compound; system; functional; N-Si distance in the transition state (breaking bond) [Å]; magnitude of the transition state's imaginary frequency (rigid slab) [cm-1]; net Bader charge on the adsorbate in the transition state [e]; zero-point correction to the forward barrier [eV]
surface reaction SiH3N(CH3)2(ad) → N(CH3)2(ad) + SiH3(ad) on Si-terminated TaSi2(10-12) after deposition of 11.8 Si atoms/nm²; 1.53 nm² of surface per periodic cell; rev-vdW-DF2; 2.40; 192; -0.35; -0.05